Computed values

vanadium on W's site in free-standing monolayer WSe2 (2H) under 2% biaxial tension by rev-vdW-DF2 -> favoured charge state q for E$_F$ in the middle of the gap -1 e
Zr on W's site beside an adatom of H in free-standing monolayer 2H-WS2 by HSE06 hybrid DFT -> favoured charge state q for E$_F$ in the middle of the gap -1 e, most positive stable charge state 0.00 e, lower end of the range of stable charges -1 e
free-standing 2H-MoS$_2$ monolayer with S at the Mo site by HSE06 hybrid DFT -> favoured charge state q for E$_F$ in the middle of the gap 0.00 e, most positive stable charge state 1 e, lower end of the range of stable charges -1 e
Cl adatom on freestanding monolayer 1T-SnSe$_2$ by r2SCAN+rVV10 -> favoured charge state q for E$_F$ in the middle of the gap 1 e
S atom occupying the N lattice site of a freestanding h-BN single layer by dielectric-dependent range-separated hybrid r2SCAN -> favoured charge state q for E$_F$ in the middle of the gap 1 e, most positive stable charge state 1 e, lower end of the range of stable charges -1 e